DFT results

With r2SCAN+rVV10, we obtain for ScGa₂Te₄ [R-3m] a density ρ of 5.39 g/cm3, a decomposition energy (negative if stable) of 87 meV atom⁻¹, an E_coh of 3.59 eV/atom and a density of states at the Fermi energy of 0.43 per eV per atom.
With r2SCAN, we obtain for ZnGaSnSb₃ [I-42d] a density ρ of 5.59 g/cm3, a decomposition energy (negative if stable) of 3 meV atom⁻¹ and an E_coh of 2.67 eV/atom.
With r2SCAN, we obtain for Li₃Nb₃TeO₁₂ [R3] a density ρ of 4.95 g/cm3, a decomposition energy (negative if stable) of 13 meV atom⁻¹ and an E_coh of 5.59 eV/atom.
With r2SCAN, we obtain for Mg₆IrTl₂ [P-62m] a density ρ of 6.61 g/cm3, a decomposition energy (negative if stable) of -13 meV atom⁻¹, an E_coh of 2.59 eV/atom and a density of states at the Fermi energy of 0.30 per eV per atom.
With r2SCAN, we obtain for Rb₂Mn₃Te₄ [Ibam] a density ρ of 4.60 g/cm3, a decomposition energy (negative if stable) of -56 meV atom⁻¹ and an E_coh of 3.19 eV/atom.
Calculations on BaSr₂Y₆O₁₂ [P-6] with r2SCAN yield a density ρ of 5.47 g/cm3, a decomposition energy (negative if stable) of 16 meV atom⁻¹ and an E_coh of 6.66 eV/atom.
Calculations on ZrTaC₂ [P4/mmm] with r2SCAN yield a density ρ of 10.27 g/cm3, a decomposition energy (negative if stable) of 49 meV atom⁻¹, an E_coh of 8.07 eV/atom and a density of states at the Fermi energy of 0.27 per eV per atom.
With r2SCAN, we obtain for Cu₆SnWSe₈ [F-43m] a density ρ of 6.07 g/cm3, a decomposition energy (negative if stable) of -25 meV atom⁻¹ and an E_coh of 3.80 eV/atom.
As measured, BiVO4 (Pbcn) has a density of 6.69 g/cm³ (pucherite). With r2SCAN, we obtain for BiVO4 [Pbcn] a density ρ of 6.74 g/cm3, a decomposition energy (negative if stable) of 8 meV atom⁻¹ and an E_coh of 5.16 eV/atom.
With r2SCAN, we obtain for Rb₂Cd₃O₄ [Cm] a density ρ of 5.52 g/cm3, a decomposition energy (negative if stable) of 43 meV atom⁻¹ and an E_coh of 3.00 eV/atom.
When BaGa2GeS6 (trigonal, R3) is measured, the density is 3.89 g/cm³ (X-ray density). With r2SCAN, we obtain for BaGa₂GeS₆ [P1] a density ρ of 3.80 g/cm3, a decomposition energy (negative if stable) of -9 meV atom⁻¹ and an E_coh of 4.04 eV/atom.
Calculations on Cs₂NaScI₆ [Fm-3m] with r2SCAN+rVV10 yield a density ρ of 4.33 g/cm3, a decomposition energy (negative if stable) of 13 meV atom⁻¹ and an E_coh of 3.15 eV/atom.
With r2SCAN, we obtain for LaPd₃In₆ [Pmmn] a density ρ of 8.62 g/cm3, a decomposition energy (negative if stable) of 8 meV atom⁻¹, an E_coh of 3.69 eV/atom and a density of states at the Fermi energy of 0.35 per eV per atom.
With r2SCAN, we obtain for Ca₃La [R-3m] (spin-unpolarized) a density ρ of 2.59 g/cm3 and a density of states at the Fermi energy of 1.796 per eV per atom.
Calculations on Ba₃RuO₇ [P4/mbm] with r2SCAN yield a density ρ of 6.04 g/cm3, a decomposition energy (negative if stable) of 136 meV atom⁻¹, an E_coh of 4.95 eV/atom and a density of states at the Fermi energy of 0.18 per eV per atom.
With r2SCAN+U, we obtain for BaCuO₂ [Cmcm] a density ρ of 5.86 g/cm3 and a decomposition energy (negative if stable) of -25 meV atom⁻¹.
Calculations on V₂Al₃ [C2/m] with r2SCAN yield a density ρ of 4.14 g/cm3, a decomposition energy (negative if stable) of 33 meV atom⁻¹ and a density of states at the Fermi energy of 0.31 per eV per atom.
In experiments on Mg2Ge (Fm-3m), the density is 3.09 g/cm³ (298 K). Calculations on cubic Mg₂Ge with r2SCAN yield a density ρ of 3.12 g/cm3, a decomposition energy (negative if stable) of -101 meV atom⁻¹ and an E_coh of 2.79 eV/atom.
Calculations on HfRhGa [Pnma] with r2SCAN+rVV10 yield a density ρ of 11.78 g/cm3, an E_coh of 6.02 eV/atom and a density of states at the Fermi energy of 0.455 per eV per atom.
With r2SCAN, we obtain for Rh₃CuAl₂ [P-3m1] a density ρ of 9.08 g/cm3, a decomposition energy (negative if stable) of 5 meV atom⁻¹, an E_coh of 5.37 eV/atom and a density of states at the Fermi energy of 0.44 per eV per atom.
Calculations on LaMg₃Ga₂ [P6/mmm] with r2SCAN yield a density ρ of 4.22 g/cm3, a decomposition energy (negative if stable) of 142 meV atom⁻¹, an E_coh of 2.75 eV/atom and a density of states at the Fermi energy of 0.57 per eV per atom.
With r2SCAN, we obtain for Sc9Sn3N2 [P-3m1] a density ρ of 4.88 g/cm3, a decomposition energy (negative if stable) of 17 meV atom⁻¹, an E_coh of 5.02 eV/atom and a density of states at the Fermi energy of 0.64 per eV per atom.
Calculations on BeCdSn₂As₄ [I-42m] with r2SCAN+rVV10 yield a density ρ of 5.53 g/cm3, a decomposition energy (negative if stable) of 10 meV atom⁻¹ and an E_coh of 3.26 eV/atom.
Calculations on MgHgIn [P-62m] with r2SCAN yield a density ρ of 8.28 g/cm3, a decomposition energy (negative if stable) of 69 meV atom⁻¹ and a density of states at the Fermi energy of 0.24 per eV per atom.